Q: What does r2SCAN+rVV10 give for a single Sc atom on free-standing graphene with a six-atom hole (one ring) (at the relaxed adatom position) (remark: this method missed its lab check)?
A: The atom–sheet distance, measured from the sheet's mid-plane is 0.00 angstrom.

Task: estimate the B2GP-PLYP-D3(BJ)//ωB97X-D3(BJ) result for the gas-phase electron-impact dissociative ionization SnF2Br + e⁻ → Br⁺ + SnF2 + 2e⁻ (remark: not checked against measurements).
Answer: thermochemical threshold at 0 K 12.68 eV